First-principles data

Within rev-vdW-DF2, TiS<sub>5</sub> (space group Cmcm, #63) is found to have a barrier to sliding of 3.56 meV/Å² and a barrier to sliding, at the harder gap if there are two of 3.56 meV/Å². CuCrAs2S6 (space group C2/c) was studied in r2SCAN+rVV10, where its barrier to sliding equals 2.10 meV/Å² and its barrier to sliding, at the harder gap if there are two equals 2.10 meV/Å².